r2SCAN+rVV10 gives a single niobium adatom at an A-type step, with its square microfacet, on Al(111) (remark: the adatom is metastable, as it's lower once it enters or rearranges the surface; functionals disagree on its spin) a distance to the closest Al atom at the foot of the step of 2.62 Å and a magnitude of the Hirshfeld spin moment at the step's foot of 1.23 μ_B.